Calculated properties

Task: estimate the HSE06//r2SCAN+rVV10 result for an initially adsorbate-free β-Si3N4(0001) surface in a rearranged configuration, carrying adsorbed H at 4.0/nm² (1.50 nm² cell).
Answer: vacuum level offset between the modified and unmodified surfaces (modified minus unmodified), referenced to the bulk-like region of the slab -1.00 eV

Q: What does a mean-field microkinetic model on r2SCAN+rVV10//rev-vdW-DF2 (worse than guessing on published processes) give for the thermal ALD cycle Co(CO)3(NO) / purge / HCOOH / purge for Co on Co(0001) (doses: 10 Pa for 2 s then 100 Pa for 10 s, with 5 s purges) (remark: this model missed its lab check; the model has no sink for the precursor's carbon, so any that stays limits growth; near this end, the cycles swing, perhaps falsely, and their mean is taken)?
A: The minimum ALD-window substrate temperature (50–400 °C scanned) is 175 °C.

Task: estimate the BEEF-vdW on rev-vdW-DF2 geometries result for an ordered monolayer of the carboxylic acid C11H5F17O2 (R-COOH → RCOO* + H*, R = 1H,1H,2H,2H-perfluorodecyl, H* on a surface anion) on pristine (10-10) face of GaN (2.43 molecules per nm², 2 per cell) (remark: this kind of calculation missed its lab check; such changes were mostly too negative).
Answer: ΔΦ (vacuum level shift, no band bending) 0.02 eV

Q: What does RPBE//rev-vdW-DF2 give for HI adsorbed on Rh(111) with a precoverage of 3.0 PF3 nm⁻² (1.01 nm² cell) (remark: the same calculation in rev-vdW-DF2 missed its lab check on clean surfaces)?
A: The adsorption energy, with more negative values meaning stronger binding is -0.05 eV.

Q: What does BEEF-vdW on rev-vdW-DF2 geometries give for an ordered monolayer of the phosphonic acid C11H23O3P (R-PO(OH)2 → RPO3H* + ½ H2, R = undec-10-enyl) on pristine (100) face of TiN (3.2 molecules per nm², 2 per cell) (remark: not checked against measurements)?
A: The reaction energy per molecule relative to the uncoated surface and gas-phase molecules (negative = favorable) is -3.25 eV and the bare-surface work function Φ0 is 3.14 eV.

Q: What does ωB97M-V/SMD//B3LYP-D4 give for TS1 for Si-O cleavage of Si(OH)2F-OSi(OH)3 (SiO2 cluster model) by aqueous F⁻ (4 further explicit waters, etchant at 1 mol/L, associative path; at this point: Si-F forms)?
A: The Wiberg bond index (WBI) for the Si-O bond to the departing group is 0.71, the IAO charge on the central Si atom is 1.98 e, the charge of the departing O atom in the intrinsic atomic orbital basis is -1.02 e and the Wiberg bond order of the Si–F bond being formed is 0.18.

Task: estimate the r2SCAN on HSE06 geometries result for the H_i-Ta_Zr associate in monoclinic zirconia (charge -1, spin 1/2, about C1 symmetry, nucleus: O with 3 Zr at 2.09 to 2.25 Å, 1 H at 2.17 Å and 1 Ta at 2.17 Å, 2.17 Å from the atom with the most spin) (remark: in a test radical the isotropic part was over 25% off the all-electron value).
Answer: ¹⁷O A_iso -0.16 MHz and anisotropic part b of the ¹⁷O hyperfine interaction (A∥ = a_iso + 2b) -2.93 MHz

Task: estimate the ωB97M-V/SMD//B3LYP-D4 result for the aqueous cleavage of the Si-C bond of Si(OSiH3)(OH)2-CH3 (a cluster model of a low-k organosilicate) by NH2O⁻ (3 further explicit waters, etchant at 1 mol/L, associative path) (remark: this method missed its lab check).
Answer: electronic energy ΔE of the prereaction complex referenced to the free reactants -88.9 kJ mol⁻¹, ΔE_elec of TS1 (Si-O formation) vs. separated reactants -40.3 kJ mol⁻¹, ΔE_elec of the intermediate (adduct) vs. separated reactants -64.3 kJ mol⁻¹, electronic energy ΔEel of the second TS (H transfer with rupture of the Si–C bond) referenced to the infinitely separated reactants 69.1 kJ mol⁻¹ and product complex (PC) electronic energy relative to infinitely separated reactants -155.3 kJ mol⁻¹